GGA-PBE gives Ga₄In₄P₂SbAs₅ (space group Fmm2) an excess enthalpy over a mechanical mixture of Pmm2 In₂Ga₂PAs₃ and Pmm2 In₂Ga₂PSb₃ of 6.314 meV per atom.
PBEsol+D3(BJ) gives Ga₄In₄P₂Sb₃As₃ (space group C2) (remark: doubtful: it includes the strain energy of another functional's geometry) an excess enthalpy over a mechanical mixture of Pmm2 In₂Ga₂PAs₃ and Pmm2 In₂Ga₂PSb₃ of 8.662 meV per atom.